{"compound": "titanium nickel silicide Ti7NiSi8", "space_group": "Cm", "system": "-4.5% (001) biaxial strain", "method": "DFT (PBE)", "atomic volume [Å³/atom]": 14}
{"compound": "MoTi2N3", "space_group": "P-3m1", "system": "on the lattice of HfTi2N3", "method": "DFT (PBE)", "density of states N(E) averaged over approximately E_F ± 0.2 eV [states/eV per atom]": 0.600}
{"compound": "Na2PF", "space_group": "P3", "system": "+1.5% uniaxial strain along [0001]", "method": "DFT (PBEsol)", "atomic volume [Å³/atom]": 19}
{"compound": "Bi3SbSe6", "space_group": "R3m", "method": "DFT-LDA", "softest optical mode frequency at q = 0 (negative if unstable) [cm⁻¹]": 22.70}